Computed values

Compound & Space group & Case & Functional & Remark & Heat of formation [eV/atom] \\
\hline
monoclinic Pt2Ta2SiGe & Pm, No. 6 & - & MS1 & doubtful: it includes the strain energy of another functional's geometry & -0.5 \\
triclinic NiPt2Ti2ZrGe3 & P1, No. 1 & P1 order with 56% unlike pairs & DFT-r2SCAN & - & -0.9 \\
tetragonal Ga2AgPt4Fe & P4/mmm, No. 123 & - & DFT-PBEsol & not the ground state & -0.4 \\
orthorhombic Al3Au3Zr2Sc & Amm2, No. 38 & - & DFT-PBEsol & - & -0.7 \\
Cd5Se4Te & R3m & - & GAM & - & -0.5 \\
tetragonal In3Mg4Ge & P4/mmm, No. 123 & - & PET-OMat-S (machine-learned potential) & - & -0.1 \\
monoclinic Cu4Ba3Sb4 & C2/m, No. 12 & - & BEEF-vdW & doubtful: it includes the strain energy of another functional's geometry & -0.6 \\
trigonal Mg5PbSe4Te2 & P3m1, No. 156 & - & DFT (LDA) & doubtful: it includes the strain energy of another functional's geometry & -0.9 \\
monoclinic Zr2Y2S7 & C2/m, No. 12 & - & DFT-HSE06 & - & -1.9 \\
orthorhombic Sn2Te2Se & Cmc21, No. 36 & - & DFT-PBEsol & - & -0.3 \\
TiZrVS6 & P3m1 & - & DFT (LDA) & doubtful: it includes the strain energy of another functional's geometry & -1.3 \\
Y4SnSbS2 & P2/m & - & vdW-DF3-opt2 & - & -1.6 \\
tetragonal In2YAs3 & I4/mmm, No. 139 & - & MS-B86bl & doubtful: it includes the strain energy of another functional's geometry & -0.5 \\
trigonal Re3S4Te2 & P3m1, No. 156 & - & SCAN+rVV10 & - & -0.1 \\
tetragonal UPS & P4/nmm, No. 129 & - & BEEF-vdW & - & -1.3 \\
Sb3Te4 & P63/m & - & SG4 & - & 0.0 \\
triclinic Au2VNb3 & P1, No. 1 & - & PET-MAD-S 1.6 (machine-learned potential) & - & -0.1 \\
L12-ordered Cu3Ag & - & - & DFT-PBEsol & - & 0.1 \\
monoclinic InAg2Au2 & C2/c, No. 15 & - & DFT-HSE06 & - & -0.1 \\
orthorhombic ordered Sn0.5Si0.5Pb3 & Amm2, No. 38 & - & DFT-PBEsol & - & 0.1 \\
monoclinic Ni2Mn & Cm, No. 8 & - & optPBE-vdW & - & -0.1 \\
tetragonal PtSiGe & I-4, No. 82 & - & MACE-MPA-0 (machine-learned potential) & - & -0.4 \\
monoclinic Cd2SO4 & P2/c, No. 13 & - & DFT (LDA) & doubtful: it includes the strain energy of another functional's geometry & -1.4 \\
rhombohedral CuNi5Sb2 & R3m, No. 160 & R3m order with 75% unlike pairs & DFT-r2SCAN & - & 0.0 \\
rhombohedral NbScPbBaO6 & R3, No. 146 & - & SevenNet-0 (machine-learned potential) & - & -2.7 \\
monoclinic In5Ag2 & C2/m, No. 12 & - & DFT-PBEsol & - & 0.0 \\
trigonal IrFePt6 & P-3m1, No. 164 & - & DFT-r2SCAN & - & -0.1 \\
orthorhombic ordered GaP0.25As0.75 & Amm2, No. 38 & - & optB88-vdW & - & -0.4 \\
Ba4CuAuSb2 & P4/mmm & - & BEEF-vdW & - & -0.8 \\
SrMg2V2O8 & R3m & - & DFT-PBEsol & - & -2.6 \\
monoclinic NbBiPb2O6 & C2/m, No. 12 & - & vdW-DF-cx & doubtful: it includes the strain energy of another functional's geometry & -1.8 \\
tetragonal Zn2Ag5Mg & I4/mmm, No. 139 & - & RPA@r2SCAN & - & -0.1 \\